{"formula": "MgAg8Au2", "sg": "C2/m", "xc": "r2SCAN", "colour CIELAB (L*)": 97, "colour CIELAB (a*)": -5, "colour CIELAB (b*)": 15, "colour CIELAB (C*)": 16}
{"formula": "Nb₃TaMg₄N₈", "sg": "R-3m, #166", "xc": "r2SCAN", "colour CIELAB (L*)": 50, "colour CIELAB (a*)": -2, "colour CIELAB (b*)": -22, "colour CIELAB (C*)": 22}
{"formula": "AuAg₃Ca", "sg": "I4mm, #107", "xc": "r2SCAN", "colour CIELAB (L*)": 88, "colour CIELAB (a*)": -3, "colour CIELAB (b*)": 9, "colour CIELAB (C*)": 9}
{"formula": "Al₃In₂IrSc₃", "sg": "P-62m, #189", "xc": "r2SCAN", "colour CIELAB (L*)": 77, "colour CIELAB (a*)": -1, "colour CIELAB (b*)": 7, "colour CIELAB (C*)": 7}
{"formula": "Ir₃Te₂Se₆", "sg": "R-3, #148", "xc": "r2SCAN", "colour CIELAB (L*)": 71, "colour CIELAB (a*)": 2, "colour CIELAB (b*)": -4, "colour CIELAB (C*)": 5}
{"formula": "GaLaN", "sg": "R-3m, #166", "xc": "r2SCAN", "colour CIELAB (L*)": 69, "colour CIELAB (a*)": -1, "colour CIELAB (b*)": -3, "colour CIELAB (C*)": 3}
{"formula": "TiTeS", "sg": "P3m1, #156", "xc": "r²SCAN+rVV10", "colour CIELAB (L*)": 70, "colour CIELAB (a*)": -7, "colour CIELAB (b*)": 5, "colour CIELAB (C*)": 9}
{"formula": "BiSc₆P₄", "sg": "Cmcm, #63", "xc": "r2SCAN", "colour CIELAB (L*)": 72, "colour CIELAB (a*)": -2, "colour CIELAB (b*)": 0.00, "colour CIELAB (C*)": 2}
{"formula": "La3Cu4Ge2", "sg": "C2/m", "xc": "r2SCAN", "colour CIELAB (L*)": 73, "colour CIELAB (a*)": 4, "colour CIELAB (b*)": 5, "colour CIELAB (C*)": 6}
{"formula": "Cu₆MgGe₂", "sg": "P4/mmm, #123", "xc": "r2SCAN", "colour CIELAB (L*)": 80, "colour CIELAB (a*)": 1, "colour CIELAB (b*)": 1, "colour CIELAB (C*)": 1}
{"formula": "AuPd", "sg": "Pm-3m, #221", "xc": "r2SCAN", "colour CIELAB (L*)": 82, "colour CIELAB (a*)": 1, "colour CIELAB (b*)": 8, "colour CIELAB (C*)": 8}
{"formula": "NiAs-type titanium(II) selenide", "sg": "P6₃/mmc, #194", "xc": "r2SCAN", "colour CIELAB (L*)": 70, "colour CIELAB (a*)": 2, "colour CIELAB (b*)": 9, "colour CIELAB (C*)": 9}